DFT results

Crystal & Symmetry & System & Functional & Total spin population on the N atoms [electrons] & Total spin population on the O atoms [electrons] & Total spin population on the Si atoms [electrons] & Total spin population on the Zn atoms [electrons] \\
\hline
Si$_2$N$_2$O & Cmc2$_1$ & Zn$_\text{Si}$ center, spin-1 center in the 0 charge state, symmetry close to C1 & PBEsol on HSE06 geometries & 1.67 & 0.22 & 0.03 & 0.09 \\